Q: What does DFT-PBEsol give for orthorhombic BaYCuS3 [Cmcm, no. 63] (remark: without LO-TO splitting)?
A: The top zone-centre optical mode is 320 cm⁻¹.

Q: What does PET-OMat-S (machine-learned potential) give for trigonal TaZr2W3C3 [P3m1, no. 156] (remark: without LO-TO splitting)?
A: The top zone-centre optical mode is 629 cm⁻¹.

Q: What does hybrid DFT (HSE06) give for tetragonal Ba5Bi2OTe [P4/mmm, no. 123] (remark: without LO-TO splitting)?
A: The top zone-centre optical mode is 205 cm⁻¹.

Task: estimate the DFT (r2SCAN) result for monoclinic GaAlP2 [C2/m, no. 12] (at 0.5 GPa) (remark: without LO-TO splitting).
Answer: top zone-centre optical mode 472 cm⁻¹

Q: What does DFT (r2SCAN) give for hexagonal BaMgPH [P6_3mc, no. 186] (remark: without LO-TO splitting)?
A: The top zone-centre optical mode is 1187 cm⁻¹.

Task: estimate the hybrid DFT (HSE06) result for HfMoCo4 [F-43m] (remark: without LO-TO splitting).
Answer: top zone-centre optical mode 345 cm⁻¹

Q: What does PET-OMAD-S (machine-learned potential) give for monoclinic Au4AgIn [C2/m, no. 12] (+1.6% [001] uniaxial strain) (remark: without LO-TO splitting)?
A: The top zone-centre optical mode is 153 cm⁻¹.

Q: What does DFT-PBEsol give for tetragonal MoNi3Zn2 [P4/mmm, no. 123] (remark: without LO-TO splitting)?
A: The top zone-centre optical mode is 267 cm⁻¹.

Q: What does MEAM (force field) give for L12 TiPd3 ((001)-plane biaxial strain: +1%) (remark: without LO-TO splitting)?
A: The top zone-centre optical mode is 259 cm⁻¹.

Task: estimate the DFT-PBEsol result for monoclinic YWN3 [P2_1/m, no. 11] (remark: without LO-TO splitting).
Answer: top zone-centre optical mode 944 cm⁻¹

Q: What does MACE-MPA-0 (machine-learned potential) give for cubic ZrRuNiMg [F-43m, no. 216] (remark: without LO-TO splitting)?
A: The top zone-centre optical mode is 300 cm⁻¹.

Task: estimate the DFT-PBEsol result for tetragonal Sc3Zr [P4/mmm, no. 123] (remark: without LO-TO splitting).
Answer: top zone-centre optical mode 190 cm⁻¹